Computed values

* Fe1 Hf1 (Pm$\bar{3}$m): DFT-r2SCAN (remark: metallic, and in good metals electrons carry most of the heat) B/G ratio 1.85, P-wave velocity V$_P$ 4.62 km/s, shear wave velocity 2.59 km/s, Debye-averaged speed of sound 2.88 km/s, Debye temperature θ$_D$ 345 K, theoretical minimum κ$_L$ 0.88 W/m·K
* strontium diselenite (P$\bar{1}$): DFT-r2SCAN B/G ratio 1.68, P-wave velocity V$_P$ 3.73 km/s, shear wave velocity 2.15 km/s, Debye-averaged speed of sound 2.38 km/s, Debye temperature θ$_D$ 281 K, theoretical minimum κ$_L$ 0.70 W/m·K
* Cu2 Ga4 Rh1 Sr1 (R$\bar{3}$m): DFT-r2SCAN (remark: metallic, and in good metals electrons carry most of the heat) B/G ratio 2.10, P-wave velocity V$_P$ 4.38 km/s, shear wave velocity 2.37 km/s, Debye-averaged speed of sound 2.64 km/s, Debye temperature θ$_D$ 301 K, theoretical minimum κ$_L$ 0.74 W/m·K
* Mg6 Si3 Sr2 (P$\bar{6}$2m): DFT-r2SCAN (remark: metallic, and in good metals electrons carry most of the heat) B/G ratio 1.44, P-wave velocity V$_P$ 5.91 km/s, shear wave velocity 3.55 km/s, Debye-averaged speed of sound 3.93 km/s, Debye temperature θ$_D$ 403 K, theoretical minimum κ$_L$ 0.86 W/m·K